| crystal | symmetry | case | theory | remark | result |
|---|---|---|---|---|---|
| KCsTeCl6 | F-43m, No. 216 | +1% uniaxial deformation along [110] | DFT-PBEsol | doubtful | hole mass (harmonic mean over directions) 2.463 m_e |
| Ga2LuAlO6 | R3 | -2% uniaxial strain along [0001] | DFT-PBE | - | hole mass (harmonic mean over directions) 2.107 m_e; energy relative to the unstrained cell 3.044 meV/atom; uniaxial stress, positive in tension -4.334 GPa |
| ordered SnZr0.5Ti0.5O3 | P4mm, No. 99 | - | DFT-PBE | - | hole mass (harmonic mean over directions) 0.508 m_e |
| Pb2SSe | C2/m | - | WC | doubtful | hole mass (harmonic mean over directions) 0.119 m_e |
| ordered Sc0.25Ga0.25Al0.5N | Pm, No. 6 | (010)-plane biaxial strain: +1.5% | revPBE | - | hole mass (harmonic mean over directions) 1.419 m_e |
| ordered Ga0.75Al0.25P0.75As0.25 | Cm, No. 8 | under biaxial strain of +3% in the (001) plane, other dimensions fixed | DFT-r2SCAN | - | hole mass (harmonic mean over directions) 0.207 m_e |
| BiBa6Na2SbO12 | R-3, No. 148 | - | DFT-PBE | - | hole mass (harmonic mean over directions) 2.481 m_e |
| Li2SrNb2O7 | I4/mmm | - | DFT-PBE | - | hole mass (harmonic mean over directions) 1.748 m_e |
| Ta3VO10 | Pm | - | vdW-DF-cx | - | hole mass (harmonic mean over directions) 2.481 m_e |
| PbGeSi2O8 | C2, No. 5 | - | PW91 | doubtful | hole mass (harmonic mean over directions) 4.467 m_e |
| SiSe2 | P6222 | - | DFT-PBE | - | hole mass (harmonic mean over directions) 0.902 m_e |
| alpha-V2O5 | - | - | DFT-PBEsol | - | hole mass (harmonic mean over directions) 2.502 m_e |
| beta-Si3N4 | P63/m | - | DFT-PBE | - | hole mass (harmonic mean over directions) 1.036 m_e |
| Al6Te3Se2S | - | two-dimensional crystal | PBE+D3(BJ) | - | hole mass (harmonic mean over directions) 1.874 m_e |
| SrHCl | P6_3/mmc, No. 194 | - | RPBE | doubtful | hole mass (harmonic mean over directions) 0.999 m_e |
| ordered InAl0.5Ga0.5MgO4 | Pm, No. 6 | +3% uniaxial deformation along [001], cell otherwise fixed | DFT (LDA) | doubtful | hole mass (harmonic mean over directions) 2.563 m_e |
| KMgNiO6I | P312 | - | DFT-r2SCAN | doubtful | hole mass (harmonic mean over directions) 3.650 m_e |
| ordered Ge0.5Si0.5SSe | C2, No. 5 | +1% uniaxial deformation along [001], cell otherwise fixed | mBJ | doubtful | hole mass (harmonic mean over directions) 1.325 m_e |
| ordered RbCl0.8I0.2 | P4/mmm, No. 123 | - | DFT-r2SCAN | doubtful | hole mass (harmonic mean over directions) 1.047 m_e |
| ordered W0.25Mo0.75S2 | Pmm2, No. 25 | under biaxial strain of +3% in the (010) plane, other dimensions fixed | optB86b-vdW | - | hole mass (harmonic mean over directions) 0.686 m_e |
| GeSi4C5 | R3m | +3% biaxial strain in the (0001) plane | DFT-PBE | - | hole mass (harmonic mean over directions) 0.532 m_e; energy relative to the unstrained cell 31.21 meV/atom; mean in-plane stress, positive in tension 14.56 GPa |
| In2GaN3 | P-3m1, No. 164 | at the lattice parameters of AlIn2N3 | DFT-PBE | doubtful | hole mass (harmonic mean over directions) 0.607 m_e |
| Hf2Al3C2N3 | Imm2, No. 44 | - | LAK | doubtful | hole mass (harmonic mean over directions) 0.482 m_e |
| YLaO3 | C2/m, No. 12 | under biaxial strain of -3% in the (001) plane, other dimensions fixed | PW91 | - | hole mass (harmonic mean over directions) 1.931 m_e |
| 3R-MoSSe | R3m | -1% uniaxial strain along [11-20] | rev-vdW-DF2 | - | hole mass (harmonic mean over directions) 0.869 m_e; energy relative to the unstrained cell 1.127 meV/atom; uniaxial stress, positive in tension -1.883 GPa |
| ZnCd3Mg2Te6 | C222, No. 21 | - | DFT-r2SCAN | - | hole mass (harmonic mean over directions) 0.315 m_e |
| Ba3HfTi2O9 | P4/mmm | at 3 GPa | DFT-PBEsol | doubtful | hole mass (harmonic mean over directions) 1.125 m_e |
| CsNbWO6 | Imma | +4.5% biaxial strain in the (100) plane, other dimensions held | DFT (LDA) | - | hole mass (harmonic mean over directions) 1.736 m_e |
| Sc4GaN5 | Immm | - | DFT-r2SCAN | - | hole mass (harmonic mean over directions) 0.425 m_e; shear modulus (Hill average) 146.7 GPa; Young's modulus (Hill average) 358.3 GPa; Poisson's ratio (Hill average) 0.221; longitudinal speed of sound in a polycrystal 9.226 km/s |
| ordered GaP0.25As0.75 | R3m, No. 160 | - | PW91 | - | hole mass (harmonic mean over directions) 0.078 m_e |
| PtZrS2Se2 | - | two-dimensional crystal, under an in-plane biaxial strain of -0.75% | GLLB-SC | - | hole mass (harmonic mean over directions) 0.595 m_e |
| TaSbO5 | Cmcm, No. 63 | - | DFT-PBE | - | hole mass (harmonic mean over directions) 2.480 m_e |